| Compound | Space group | System | Method | Remark | Result |
|---|---|---|---|---|---|
| baddeleyite-type HfO2 | - | (W(Hf) + H(i)) complex, net spin 2 μB at charge -1 and 1 μB at charge -2, in a metastable form at charge -1 | HISS | the host also self-traps holes; such values missed their lab check | vertical optical emission energy, defect to valence band, charge -2 before capture 4.00 eV |
| Al | Fm-3m | randomly placed Ti atoms on Al sites, 12.0 per 100 lattice sites | GGA-PBEsol | - | electronic density of states at the Fermi energy, N(E_F) 0.51 states/(eV atom) |
| diamond-cubic Ge | Fd-3m | Pd on Ge's site, net spin 0 μB at charge 0 and 1 μB at charge -1 | DD-r2SCAN | the spin is unsure | mass-weighted lattice relaxation ΔQ between the 0 and -1 charge states 5.09 amu^½ Å; max. atomic displacement, 0/-1 0.19 Å |
| amorphous Al2O3 slab carrying 7.2 F atoms per nm² of surface | - | etch step *AlF + *O + HF(g) + HF(g) → *AlF-F + *O-H + HF(g) (HF splitting its H-F bond over AlF and O, with a second HF as the proton's relay), at a site with one Al that starts bonded to F at 1.78, O at 1.80, O at 1.88, O at 1.88 and O at 1.88 Å, 1.11 nm² cell | r2SCAN+rVV10 | one patch of a glass that a learned potential made; one site of one small amorphous model; the surface is metastable, as it has a lower form | highest occupied orbital energy ε_HOMO of the slab relative to E_vac (post-step, any volatile product removed) -9.00 eV; vacuum-referenced energy of the slab's lowest unoccupied state after reaction and desorption of any volatile product -4.31 eV; Δμ_⊥ per cell (outward positive, post-step minus pre-step surface, any gas product gone) -0.24 e Å |
| TiAl3 | I4/mmm | D022 structure, in tension along [001], other stresses relaxed | r²SCAN | past the first instability in r2SCAN | length of the most stretched Ti–Al bond at 22.5% tensile strain 3.228 Å; length of the most stretched Ti–Al bond at 25% tensile strain 3.271 Å; length of the most stretched Ti–Al bond at 27.5% tensile strain 3.314 Å; length of the most stretched Ti–Al bond at 30% tensile strain 3.358 Å; length of the most stretched Ti–Al bond at 32.5% tensile strain 3.402 Å |
| aqueous cleavage of the Si-O bond of Si(OSi(OH)3)2F-OSi(OH)3 (a cluster model of SiO2) by OH⁻ | - | 3 further explicit waters, etchant at 1 mol/L, associative path | PBE0-D3(BJ)/SMD//B3LYP-D4 | this method missed its lab check; no saddle was found, so a constrained structure stands in for it | first transition-state free energy referenced to the reactants at infinite separation (silicon–oxygen bond formation, 25 °C) 6.7 kJ mol⁻¹ |
| amorphous SiO2 with 4.1 OH per nm² | - | band of the O-H stretch of OH bonded to Si (2 modes per cell) at the reacting site before the step O-H* + SiMe3(OEt) → O-SiMe2(OEt)* + CH4, 1.5 nm² cell | GGA-PBEsol | not checked against measurements; one small patch, and a learned potential made the glass; rough, from few k-points | total in-plane IR intensity per cell (both components added) 160 km/mol |
| Si(100)-(2×1), with one OH and one H on each dimer, and every OH on the same side of the row | - | band of the N-C stretch of CH3 bonded to N (mixed with the N-C stretch of CH2 bonded to C and N; C-C stretch of CH3 bonded to C; the higher in wavenumber of 2 such; one mode per cell) at the reacting site after the step O-H* + Hf(NEtMe)4 → O-Hf(NEtMe)3* + HNEtMe, 1.2 nm² cell | GGA-PBEsol | not checked against measurements; the product may have lower forms; rough, from few k-points | total in-plane IR intensity per cell (both components added) 28 km/mol |
| 4H-SiC | P63mc | (F(C) + Ga(Si)) complex, 4H polytype, charge +1, spin 1/2, on the hexagonal site of Si and the quasi-cubic site of C, about C1 symmetry, nucleus: C with 4 Si at 1.85 to 1.89 Å, 1.85 Å from the atom with the most spin | DD-PBE0 on HSE06 geometries | this charge is never the stable one | A_iso(¹³C) 3.80 MHz; b(¹³C) (where A∥ = a + 2b) 3.55 MHz; spin-up minus spin-down electron count in the atom's Voronoi cell 0.036 electrons |
| cubic BN (F-43m) with O on 3.12% of the N sites (2.7×10²¹ cm⁻³) | - | periodic array of neutral dopants, at the undoped r2SCAN lattice, site symmetry -43m | r²SCAN | not checked against measurements | average first-shell distance around oxygen 1.661 Å; off-centre displacement of oxygen 0.00 Å; average nearest-neighbor distance of the replaced atom in the undoped crystal 1.563 Å |
| CH3CHOH adsorbed on Ru(0001) with a precoverage of 2.0 CH2CHCHCH2 nm⁻² | - | 1.02 nm² cell | rev-vdW-DF2 | - | minimum bond length from adsorbed-species carbon to surface ruthenium 2.14 Å; minimum bond length from adsorbed-species oxygen to surface ruthenium 2.24 Å; maximum C–H bond distance in the adsorbate 1.11 Å; C–C bond length in the adsorbate 1.51 Å; C–O bond length in the adsorbate 1.49 Å; O–H bond length in the adsorbate 0.98 Å |
| AlH(CH3)2 + SiCl(CH3)3 → AlH(CH3)Cl + Si(CH3)4 (gas-phase ligand exchange) | - | - | ωB97X-D3(BJ) | - | Al-Cl distance (new bond, first product) 2.10 Å; Mayer bond order between the newly bonded Al and Cl atoms in the first product 1.16; Hirshfeld partial charge on the Al atom of the first product 0.55 e; interatomic distance R(Si-C) of the newly created bond in the second product 1.88 Å; Mayer bond index for the Si-C bond formed in the second product 1.12; q_Hirshfeld(Si) in product 2 0.39 e |
| bare rutile TiO2(110) | - | ordered monolayer of the phosphonic acid C2H7O3P (R-PO(OH)2 → RPO3H* + H*, R = ethyl, H* on a surface anion), 5.23 molecules per nm², 2 per cell | BEEF-vdW on rev-vdW-DF2 geometries | this kind of calculation missed its lab check; sensitive to the slab's thickness; such changes were mostly too negative; not every molecule is bonded to the surface; a proton has passed between the heads, so the equation gives their average form | coating-induced work function change Δφ from the vacuum level shift under flat-band conditions -0.82 eV |
| amorphous Ga-Zn-O with Ga:Zn = 2:1 | - | Ga atom (bonded to 4 O at 1.80 to 1.90 Å) (the higher in coupling of 2 such), defect-free, quenched sample 6 | r2SCAN with semicore states | such values missed their lab check; a learned potential made the glass | C_Q(⁷¹Ga) 26.3 MHz |
| single gold adatom at the B-type step edge, with its triangular microfacet, on zirconium (0001) | - | - | transition-state theory on RPBE with PBEsol's prefactor | the same calculation in r2SCAN+rVV10 missed its lab check on barriers; the program warned about an electronic state; the slab's magnetism may be an artefact; only a scale, as the barrier is under 3 kT | terrace diffusion hop rate per path at 250 °C 7.6e+10 s⁻¹; terrace diffusion hop rate per path at 400 °C 1.4e+11 s⁻¹ |
| amorphous InGaZnO4 with a surface OH density of 6.9 nm⁻² | - | surface Ga atom (bonded to 3 O, and to N of the adsorbate; 1.1 Å below the adsorbate-free surface's top heavy atom) beside intact adsorbed SiH2(NEt2)2, coverage 0.43 per nm² | r2SCAN ΔSCF on r2SCAN+rVV10 geometries | its lab check passed, but had no case like this; one small patch, and a learned potential made the glass; the surface is metastable, as it has a lower form; at best metastable, as a reacted form is lower; a bond of the surface opens | Ga 2p3/2 relative binding energy (substrate line set to zero) 0.50 eV; Ga 2p3/2 initial-state shift vs. the substrate line 0.30 eV; final-state contribution to the Ga 2p3/2 core-level shift relative to the substrate peak 0.20 eV |
| interstitial O near the interface of Al2O3 on cation-terminated In0.5Ga0.5As(001) | - | 0.7 Å into the In0.5Ga0.5As from interface 2, the lower cation-terminated (001) face of In0.5Ga0.5As against Al2O3, bonded to 1 Al + 1 Ga + 1 In at charge 0, bonded to 1 Al + 1 Ga at charge -2 | r²SCAN | one site in one model; a metastable level in HSE06; the defect moves or rebonds away from this site; not converged with the cell's size; the same calculation in HSE06 missed its lab check | -1/-2 trap level above the In0.5Ga0.5As valence band edge 0.01 eV |
| aqueous-phase reaction of CH3COOH with SiF3(OSiH3) to form SiF3(OC(O)(CH3)) and SiH3(OH) | - | undissociated molecules at 1 mol/L in pure water, no explicit solvent | LC-ωPBE-D3(BJ)/SMD//B3LYP-D4 | checked against only a few measurements | free energy of reaction ΔG_r (T = 25 °C) 45.5 kJ mol⁻¹ |
| GaAs | - | (B(Ga) + Cu(Ga)) complex, charge -2, Cs symmetry, local vibrational mode: the 2nd highest of 3 | PBEsol at r2SCAN's lattice | - | harmonic vibrational frequency (64-site supercell, single k-point) 490 cm^-1 |
| amorphous HfAl2O5 | - | one Kr atom | transition-state theory on r2SCAN+rVV10 | not checked against measurements; a learned potential made the glass; uncertain by an order of magnitude or more; a real film may be far more permeable; in some cells one of the path's saddles is unconfirmed, so the barrier may be too low, or a lower path may be missing | lg P at 25 °C (permeability P in mol/(m·s·Pa), dilute permeant, median over 5 cells) -126.6; lg P at 200 °C (permeability P in mol/(m·s·Pa), dilute permeant, median over 5 cells) -85.2; lg P at 400 °C (permeability P in mol/(m·s·Pa), dilute permeant, median over 5 cells) -64.2 |
| decomposition of surface-bound CH3OH to surface-bound CH2OH and H on Mo(321) with 1.2 coadsorbed C6H6 per nm² | - | 1.67 nm² cell | RPBE//rev-vdW-DF2 | any barrier to entering the layer is left out | transition-state energy relative to the gas-phase reactant 0.46 eV |
| amorphous In-Zn oxide (In:Zn = 2:1) | - | O atom (neighbours Zn at 2.05 Å (which has 4 O), In at 2.14 Å (5 O), In at 2.23 Å (6 O), In at 2.25 Å (5 O)), defect-free, quenched sample 2, 1 eV broadening, energy scale calibrated to ZnO's measured peak | r2SCAN with half a core hole | not checked against measurements; a learned potential made the glass | O K-edge XAS peak cross-section (1st of 2 peaks) 1.18 Mb; absolute height of the 2nd of 2 peaks in the oxygen K-edge absorption spectrum 0.52 Mb |
| TiSi2 | Cmcm | Cl trapped at a vacancy of Si, the lowest of the inequivalent Si sites, Cl next to 4 Ti and 8 Si, including the vacancy's formation, Cl taken from HCl with release of H2, removed Si referred to the pure element | RPBE on rescaled r2SCAN geometries | not checked against measurements | solution energy E_sol excluding zero-point energy 3.40 eV; E_sol incl. r2SCAN ZPE 3.39 eV |
| the reaction Cu(hfac)(cod)* → Cu(CF3C(O)CC(CF3)O)(cod)* + H* on Al-terminated θ-CuAl2(001) precovered with 13.7 H per nm² | - | 1.83 nm² cell, cod: 1,5-cyclooctadiene, hfac: hexafluoroacetylacetonate | harmonic transition-state theory on r2SCAN+rVV10//rev-vdW-DF2 | the same calculation in rev-vdW-DF2 missed its lab check on clean surfaces' barriers; the surface itself rearranges; the layer rearranges into a higher form than its reference, and a lower one may exist; an adsorbed state may be short-lived; it may split as it lands; may include a further rebuilding of the surface; may be too fast, as any rise to the separated fragments isn't counted | log10(k_1/s⁻¹), forward step, T = 200 °C -23.1; log10(k_1/s⁻¹), forward step, T = 300 °C -16.9; log10(k_1/s⁻¹), forward step, T = 400 °C -12.5 |